K2NiCoF6 in P4/mmm by DFT-PBE → density 3.77 g cm⁻³, E_hull (compound itself excluded from the hull) 0 meV per atom, cohesive energy per atom 4.05 eV per atom
Rh3Sn2 in P-6m2 by DFT-PBE → magnetic moment 0.00 μ_B/atom
K2(BH4)H in R3m by DFT-PBE → theoretical band gap Eg 3.80 eV
Cr3Si-type Nb3Si by DFT (r2SCAN) → modulus of rigidity (G) 77 GPa, E 203 GPa